Computed values

(101) face of alpha-cristobalite SiO<sub>2</sub> carrying 4.9 hydroxyls per square nanometre as single silanols, surface O atom (bonded to Si, and to Si of the adsorbate; 0.1 Å above the adsorbate-free surface's top heavy atom) beside the adsorbed product of the step O-SiMe2(NMe2)* → O-SiHMe2* + MeN=CH2 (earlier: SiMe2(NMe2)2 binds at O-H and loses NMe2 as HNMe2), 0.61 nm⁻² coverage / r2SCAN ΔSCF on r2SCAN+rVV10 geometries (remark: its lab check passed, but had no case like this; the product may have lower forms) / O 1s binding energy (referenced to the vacuum level of the adsorbate-free surface, calibrated to one measured line) 537.59 eV / ΔBE(O 1s) vs. the substrate peak -0.39 eV / O 1s initial-state shift vs. the substrate line -0.40 eV / core-hole screening contribution to the O 1s BE shift relative to the substrate signal 0.01 eV
rutile SnO<sub>2</sub> [P4<sub>2</sub>/mnm, tetragonal], V<sub>O</sub>-V<sub>Sn</sub> complex, charge -1, spin 1/2, about C1 symmetry, nucleus: Sn with 6 O at 1.97 to 2.10 Å, 5.04 Å from the atom with the most spin / HSE06 / Voronoi spin population of the atom 0.000 electrons
removal of one neutral SH fragment from the free Si(SH)<sub>4</sub>⁻ ion to leave Si(SH)<sub>3</sub>⁻ / ωB97M-V//ωB97X-D3(BJ) (remark: not checked against measurements) / dissociation energy at 0 K 1.64 eV
amorphous InGaZnO4 of low density (5.53 g/cm³), O atom (bonded to 2 In and 2 Zn at 2.04 to 2.10 Å), defect-free, quenched sample 3 / LAK on r2SCAN geometries (remark: such values missed their lab check; a learned potential made the glass) / ¹⁷O quadrupole coupling constant (C_Q) 4.31 MHz
OH-covered monoclinic HfO<sub>2</sub>(-111) (2.3 terminal OH nm⁻², 2.3 bridging OH nm⁻²), band of the skeletal bend at W bonded to five F and two O (mixed with the Hf-F stretch of F bonded to Hf and W; the highest in wavenumber of 3 such; one mode per cell) at the reacting site after the step O-H* + WF6 → O-WF5* + HF, 1.3 nm² surface cell / PBEsol (remark: such values missed their lab check in r2SCAN+rVV10; the product may have lower forms) / harm. freq. 486 1/cm
vapor-phase conversion of RuO<sub>4</sub> and CO to RuO<sub>3</sub> and CO<sub>2</sub> via oxygen transfer / ωB97M-V//ωB97X-D3(BJ) (remark: spin-contaminated) / Eckart tunneling coefficient of the highest-lying transition state at 100 °C 1.6 / Eckart tunneling coefficient of the highest-lying transition state at 200 °C 1.3 / Eckart tunneling coefficient of the highest-lying transition state at 300 °C 1.2 / Eckart tunneling coefficient of the highest-lying transition state at 400 °C 1.1
Ru(Me-amd)2(CO)2 adsorbed on Ru(0001), Me-amd: N,N'-dimethylacetamidinate / r2SCAN+rVV10//rev-vdW-DF2 (remark: the same calculation in rev-vdW-DF2 missed its lab check on binding energies) / ΔG of adsorption at 200 °C and a pressure of 10 Pa, harmonic adsorbate model -2.41 eV / ΔG of adsorption at 300 °C and a pressure of 10 Pa, harmonic adsorbate model -2.00 eV / ΔG of adsorption at 400 °C and a pressure of 10 Pa, harmonic adsorbate model -1.61 eV
non-crystalline Si<sub>3</sub>N<sub>4</sub> with 4.3 surface NH<sub>2</sub> and 4.3 surface NH per square nanometer, (cyclopentadienyl)tris(dimethylamido)hafnium adsorbed on a full inhibitor layer of butyltrihydroxysilane (bound by Si(nBu)(OH)3 + NH2* → SiC4H11O3* + NH3; 3.4 per nm²), 1.16 nm² supercell, gas pressure 10 Pa / transition-state theory on ωB97M-V//r2SCAN+rVV10 (remark: not checked against measurements; one patch of a glass that a learned potential made; the slab has a lower form; with estimated vibrations) / log10 of the equilibrium fractional coverage of the molecular (non-dissociated) precursor state at 250 °C, ignoring its reactions -7.5
the gas-phase reaction Ru(C2Me2)(CO)4 → Ru(CO)4 + butyne, C2Me2: 2-butyne, butyne: 2-butyne / ωB97M-V//PBE0-D3(BJ) (remark: this method missed its lab check) / bond dissociation energy at 298 K (as an enthalpy) 109.6 kJ mol⁻¹ / ΔG<sub>r</sub> at 298 K and 1 bar 57 kJ mol⁻¹ / ΔG<sub>r</sub> at 500 K and 1 bar 21 kJ mol⁻¹ / ΔG<sub>r</sub> at 700 K and 1 bar -15 kJ mol⁻¹
L12 Rh<sub>3</sub>Zr, after r2SCAN structural relaxation / HSE06 / ρ₀λ product (constant mean free path approximation) 8.03 ×10⁻¹⁶ Ω m²
conversion of adsorbed CH<sub>2</sub>CHCH<sub>2</sub>O and adsorbed oxygen into adsorbed CHCHCH<sub>2</sub>O and adsorbed OH on Co(0001) / RPBE//rev-vdW-DF2 (remark: not checked against measurements) / energy change of the surface reaction, each species adsorbed on its own 0.38 eV
Ir<sub>3</sub>LuB<sub>2</sub> [P6/mmm, hexagonal] / r2SCAN + SOC (remark: not checked against measurements; the lattice has imaginary phonons at 295 K in one or more functionals) / combined area of the spin-up and spin-down Fermi surfaces 18.4 Å⁻² / average Fermi velocity 5.60 ×10⁵ m/s / density of states at the Fermi level 0.312 states/(eV atom)
gas-phase DEA reaction CHClBr<sub>2</sub> + e⁻ → CClBr<sub>2</sub>⁻ + H / CCSD(T)//ωB97X-D3(BJ) (remark: not checked against measurements) / 0 K thermochemical threshold energy 1.68 eV
a free-standing (001) film of 4 cation layers cut from tetragonal (P42/nmc) ZrO2, indexed on a 3.6 × 3.6 × 5.2 Å cell, in-plane lattice relaxed, with areas as cut, bare / HSE06 on r2SCAN+rVV10 geometries (remark: not checked against measurements; the film left that phase as it relaxed, and what it became depends on the search; the k-mesh can miss a band edge) / ionisation energy I (mean of top and bottom faces) 9.17 eV / χ (mean of both faces) 3.50 eV / calculated bandgap energy (counting any surface states) 5.7 eV
Ni4 cluster adsorbed on the bare theta-TaN(0001) surface with Ta termination, unreacted with the surface / r2SCAN+rVV10 (remark: this method missed its lab check; the slab's magnetism may be an artefact) / energy of the heaped or upright form less the flat-lying form 1.85 eV
aqueous [Pb(OH)2(H2O)2], seesaw, singlet / ωB97M-V/SMD//B3LYP-D4 with 12 explicit outer waters / mean net charge of the outer water shell from IAO population analysis -0.20 e
SiH<sub>2</sub>Cl* → SiH<sub>2</sub>* + Cl* on the Si-terminated tetragonal MoSi<sub>2</sub>(112) surface / rev-vdW-DF2 (remark: not checked against measurements) / energy change of the surface reaction, each species adsorbed on its own -0.46 eV
silicon (100) surface in the 2×1 reconstruction with one hydrogen atom bonded to each dimer atom, Ru atom (in O3Ru; bonded to 3 O, and to 2 Si of the surface) of reacted RuO4 (split into O2Ru (on Si) and 2 × O (on Si)), 0.85 nm⁻² coverage / r2SCAN+rVV10 (remark: other products may be lower) / shortest Ru–O bond length 2.06 angstrom / largest bond length d(Ru–O) 2.32 angstrom / d<sub>min</sub>(Ru_ads–Si_surf) 2.30 angstrom / largest Ru(adsorbate)–Si(surface) bond distance 2.45 angstrom / height above the topmost non-hydrogen atom of the adsorbate-free surface -0.4 angstrom
bare Cu(111) slab, C atom (bonded to 3 H and N; one of 2 alike) of intact adsorbed SiMe3(NMe2), 1.14 nm⁻² coverage / r2SCAN+rVV10 / shortest C–H bond length 1.09 angstrom / largest bond length d(C–H) 1.10 angstrom / bonded C–N distance 1.48 angstrom / height above the topmost non-hydrogen atom of the adsorbate-free surface 2.9 angstrom
wurtzite AlN with Mg on 25% of the cation sites and Mo on 8.33% of the cation sites, stress-free, one quasi-random Al32Mg12Mo4N48 cell / r2SCAN+rVV10 (remark: not checked against measurements) / lattice parameter a 3.204 angstrom / c-axis length 5.037 angstrom
slab model of the monoclinic Hf<sub>0.5</sub>Zr<sub>0.5</sub>O<sub>2</sub> (-111) surface (P21/c, free-standing, 6 cation layers), Hf and Zr in alternate planes, bare, doped with 1 Ti for Hf per 44 Å² cell, dopants in the second cation layer / LDA on r2SCAN+rVV10 geometries (remark: the same calculation in r2SCAN+rVV10 missed its lab check) / Ti segregation energy relative to the film centre (negative if favourable) 0.026 eV per Ti
amorphous InGaZnO_x (In/Ga/Zn molar ratio 3/1/2), O atom (neighbours Zn at 1.98 Å (which has 4 O), In at 2.16 Å (5 O), In at 2.17 Å (6 O), In at 2.59 Å (5 O)), defect-free quenched configuration #2, spectral broadening 1 eV, measured ZnO peak used as the energy calibration standard / LAK with a full core hole on r2SCAN geometries (remark: not checked against measurements; a learned potential made the glass) / maximum cross-section σ<sub>max</sub> of the 1st of 2 O K-edge absorption peaks 0.88 Mb / peak absorption cross section at the oxygen K edge (2nd peak out of 2) 0.42 Mb
free-standing wurtzite (P6_3mc) GaN(10-10) slab with 6 cation layers, 2×1 in-plane cell, uptake of 3 H<sub>2</sub>O per face per 33 Å² / r2SCAN+rVV10 (remark: not checked against measurements) / mean Bader charge q<sub>B</sub> of μ_3-O at the surface -1.31 e / mean metal–ligand bond length of surface OH species attached to 1 metal centre 1.81 angstrom / mean QTAIM charge of surface OH with 1 nearest-neighbour cation -0.66 e
parallel WSe<sub>2</sub> bilayer whose stacking order changes from AbA BcB to AbA CaC as one layer slides over the other, biaxially strained by +1%, stacking written from the bottom layer up, anion sites capitalized / HSE06-D3(BJ) on r2SCAN+rVV10 geometries (remark: not checked against measurements) / change in the potential step ΔV = V(vacuum above) − V(vacuum below) 94.8 mV / switchable 2D polarization (half the absolute change in out-of-plane dipole moment per unit area) 0.420 pC/m